S1 Se3 Sn1 Zr1, 2D form by r²SCAN -> electron affinity (EA) 6.07 eV
tetragonal Co1 Ga1 Ni2 [No. 123] by PBEsol -> DOS within ~0.2 eV of E_F 1.085 states/eV per atom, average v_F 2.086 10⁵ m/s, spin polarization near E_F -68.20 %, maximum local spin moment 1.200 μ_B